Simulation summary

When cyclo[CCCHCHCHCH]_ad + O_ad → cyclo[CCCCHCHCH]_ad + OH_ad on the (321) surface of Mo is calculated with r2SCAN+rVV10//rev-vdW-DF2 (remark: the same calculation in rev-vdW-DF2 missed its lab check; the barrier may be too low, as DFT didn't follow the whole path), the activation barrier from the separately adsorbed reactants is 1.65 eV.

We ran rev-vdW-DF2 on the reaction cod* + O* → cyclo[CH2CH2CHCHCH2CHCHCH]* + OH* on Rh(111) (cod: 1,5-cyclooctadiene) (remark: this method missed its lab check) and found that its activation barrier from the separately adsorbed reactants is 1.02 eV.

We ran optB88-vdW//rev-vdW-DF2 on the reaction CH3N(C)CH3* + O* → CH3N(C)CH2* + OH* on Ru(0001) (remark: the same calculation in rev-vdW-DF2 missed its lab check) and found that its activation barrier from the separately adsorbed reactants is 1.71 eV.

We ran RPBE//rev-vdW-DF2 on cyclo[C(CHC)CHCHCHCH]_ad + O_ad → cyclo[C(CHC)CCHCHCH]_ad + OH_ad on the (111) surface of Ir (remark: the barrier may be too low, as DFT didn't follow the whole path) and found that its activation barrier from the separately adsorbed reactants is 1.55 eV.

We ran r2SCAN+rVV10//rev-vdW-DF2 on the reaction CH3C(CH3)N* + O* → CH3C(CH2)N* + OH* on Co(0001) (remark: the same calculation in rev-vdW-DF2 missed its lab check) and found that its activation barrier from the separately adsorbed reactants is 0.93 eV.

We ran optB88-vdW//rev-vdW-DF2 on the reaction Al(CH3)3F* + TaF4* → Al(CH3)2F* + Ta(CH3)F4* on Al-terminated Al3Ta(110) (remark: the same calculation in rev-vdW-DF2 missed its lab check; the saddle is only one stage's, and another may be higher; DFT didn't follow the whole path) and found that its activation barrier from the separately adsorbed reactants is 0.47 eV.

We ran RPBE//rev-vdW-DF2 on the reaction WCl* + H* → W* + HCl* on W(110) (remark: only an estimate, as no saddle converged) and found that its activation barrier from the separately adsorbed reactants is 2.67 eV.

When the reaction Al(CH3)* + H* → Al* + CH4* on Al-terminated θ-CuAl2(001) is calculated with r2SCAN+rVV10//rev-vdW-DF2 (remark: the same calculation in rev-vdW-DF2 missed its lab check; a lower minimum lies just before the saddle), the activation barrier from the separately adsorbed reactants is 1.56 eV.

When the reaction MoH2Cp2* + H* → MoHCp2* + H2* on Si-terminated tetragonal MoSi2(112) is calculated with optB88-vdW//rev-vdW-DF2 (remark: the same calculation in rev-vdW-DF2 missed its lab check), the activation barrier from the separately adsorbed reactants is 0.96 eV.